Simulation summary

Li2IrF [P63/mmc]; r2SCAN+rVV10; spin polarisation of the current, negative for the minority spin: 0.00 %; root-mean-square Fermi velocity: 6.59 10⁵ m/s; lowest plasma frequency of any direction: 0.15 eV; resistivity times mean free path: 12.5 10⁻¹⁶ Ω m²; resistivity times mean free path, along the best axis: 8.3 10⁻¹⁶ Ω m²; highest plasma frequency of any direction: 7.03 eV
SeTeTi [No. 156]; r2SCAN+rVV10; spin polarisation of the current, negative for the minority spin: 0.00 %; root-mean-square Fermi velocity: 3.60 10⁵ m/s; lowest plasma frequency of any direction: 0.70 eV; resistivity times mean free path: 42.2 10⁻¹⁶ Ω m²; resistivity times mean free path, along the best axis: 30.1 10⁻¹⁶ Ω m²; resistivity times mean free path, along the worst axis: 214.1 10⁻¹⁶ Ω m²
Al₇GeOs₄ [No. 99]; r2SCAN meta-GGA; spin polarisation of the current, negative for the minority spin: 0.00 %; lowest plasma frequency of any direction: 2.06 eV; highest plasma frequency of any direction: 3.45 eV; resistivity times mean free path: 24.8 10⁻¹⁶ Ω m²; resistivity times mean free path, along the best axis: 14.8 10⁻¹⁶ Ω m²; resistivity times mean free path, along the worst axis: 37.7 10⁻¹⁶ Ω m²
C15 LaOs2 [Fd-3m]; r2SCAN meta-GGA; spin polarisation of the current, negative for the minority spin: 0.00 %; lowest plasma frequency of any direction: 4.15 eV; highest plasma frequency of any direction: 4.15 eV; resistivity times mean free path: 11.1 10⁻¹⁶ Ω m²; resistivity times mean free path, along the best axis: 11.1 10⁻¹⁶ Ω m²; resistivity times mean free path, along the worst axis: 11.1 10⁻¹⁶ Ω m²
CsLaNi₈P₈Sr₂ [No. 129]; r2SCAN meta-GGA; spin polarisation of the current, negative for the minority spin: 0.00 %; lowest plasma frequency of any direction: 0.19 eV; highest plasma frequency of any direction: 4.99 eV; resistivity times mean free path: 14.1 10⁻¹⁶ Ω m²; resistivity times mean free path, along the best axis: 9.4 10⁻¹⁶ Ω m²; root-mean-square Fermi velocity: 4.39 10⁵ m/s
CNTa₂ [No. 187]; r2SCAN meta-GGA; spin polarisation of the current, negative for the minority spin: 0.00 %; lowest plasma frequency of any direction: 2.54 eV; highest plasma frequency of any direction: 5.52 eV; resistivity times mean free path: 10.2 10⁻¹⁶ Ω m²; resistivity times mean free path, along the best axis: 7.6 10⁻¹⁶ Ω m²; resistivity times mean free path, along the worst axis: 33.6 10⁻¹⁶ Ω m²
GeLiS₂ [No. 166]; r2SCAN+rVV10; spin polarisation of the current, negative for the minority spin: 0.00 %; root-mean-square Fermi velocity: 5.81 10⁵ m/s; lowest plasma frequency of any direction: 3.10 eV; resistivity times mean free path: 18.7 10⁻¹⁶ Ω m²; resistivity times mean free path, along the best axis: 16.2 10⁻¹⁶ Ω m²; resistivity times mean free path, along the worst axis: 27.0 10⁻¹⁶ Ω m²
Y4InTe3 [Cmmm]; r2SCAN+rVV10; spin polarisation of the current, negative for the minority spin: 0.00 %; root-mean-square Fermi velocity: 5.97 10⁵ m/s; lowest plasma frequency of any direction: 3.28 eV; resistivity times mean free path: 26.5 10⁻¹⁶ Ω m²; resistivity times mean free path, along the best axis: 24.6 10⁻¹⁶ Ω m²; resistivity times mean free path, along the worst axis: 27.9 10⁻¹⁶ Ω m²
AlSn2Ge2 [I-4]; r2SCAN+rVV10; spin polarisation of the current, negative for the minority spin: 0.00 %; root-mean-square Fermi velocity: 6.11 10⁵ m/s; lowest plasma frequency of any direction: 3.79 eV; resistivity times mean free path: 22.2 10⁻¹⁶ Ω m²; resistivity times mean free path, along the best axis: 19.9 10⁻¹⁶ Ω m²; resistivity times mean free path, along the worst axis: 23.5 10⁻¹⁶ Ω m²
CuGeTi [No. 62]; r2SCAN+rVV10; spin polarisation of the current, negative for the minority spin: 0.00 %; root-mean-square Fermi velocity: 2.48 10⁵ m/s; lowest plasma frequency of any direction: 2.19 eV; resistivity times mean free path: 19.5 10⁻¹⁶ Ω m²; resistivity times mean free path, along the best axis: 13.6 10⁻¹⁶ Ω m²; resistivity times mean free path, along the worst axis: 25.6 10⁻¹⁶ Ω m²
Ba₂BiHfO₆ [No. 225]; r2SCAN meta-GGA; spin polarisation of the current, negative for the minority spin: 0.00 %; lowest plasma frequency of any direction: 2.69 eV; highest plasma frequency of any direction: 2.69 eV; resistivity times mean free path: 30.1 10⁻¹⁶ Ω m²; resistivity times mean free path, along the best axis: 30.1 10⁻¹⁶ Ω m²; resistivity times mean free path, along the worst axis: 30.1 10⁻¹⁶ Ω m²
Au₂PdTe₆ [No. 162]; r2SCAN+rVV10; spin polarisation of the current, negative for the minority spin: 0.00 %; root-mean-square Fermi velocity: 8.64 10⁵ m/s; lowest plasma frequency of any direction: 5.93 eV; resistivity times mean free path: 12.2 10⁻¹⁶ Ω m²; resistivity times mean free path, along the best axis: 10.7 10⁻¹⁶ Ω m²; resistivity times mean free path, along the worst axis: 13.0 10⁻¹⁶ Ω m²